Simulation summary

With r²SCAN, we obtain for Pd substituting for W in amorphous WN (averaged over the different sites) (remark: not checked against measurements; a learned potential made the glass; some hops differ from the host atom's; only 2 sites gave a value; sites were chosen for an easy hop of the host's atom) an activation energy of the vacancy hop relative to W's own (barrier difference less binding) of -0.99 eV.